Compound, System, Theory, Remark, "log10(r_net / s⁻¹) per site at 150 °C, competing reactions neglected", "log10(r_net / s⁻¹) per site at 250 °C, competing reactions neglected", "log10(r_net / s⁻¹) per site at 350 °C, competing reactions neglected", "log10(r_net / s⁻¹) per site at 450 °C, competing reactions neglected"
amorphous Si3N4 with 4.3 NH2 and 4.3 NH per nm², "reaction NH2* + FC6H4NH2 → C6H5FN* + NH3, 1.16 nm² cell, gas at 10 Pa", transition-state theory on ωB97M-V//r2SCAN+rVV10, r2SCAN+rVV10 missed its lab check on sticking probabilities; its edge-sharing tetrahedra may be unusually reactive; one patch of a glass that a learned potential made; the adsorbed and transition states count from slightly different forms of the surface; the slab has a lower form; with estimated vibrations, -14.0, -11.6, -10.0, -8.8
amorphous SiO2 with 4.1 OH/nm², "reaction O-H* + B2H6 → O-BH2* + BH3* + H2 (with further changes of bonds), surface cell area 1.45 nm², p = 10 Pa", transition-state theory on optB88-vdW//r2SCAN+rVV10, r2SCAN+rVV10 missed its lab check on sticking probabilities; one patch of a glass that a learned potential made; other bonds change too; the slab has a lower form, -5.2, -4.1, -3.2, -2.6